crystal & space group & functional & V/N [A^3/atom] \\
\hline
CdMnNi₆ & P4/mmm & SevenNet-l3i5 (machine-learned potential) & 11.9 \\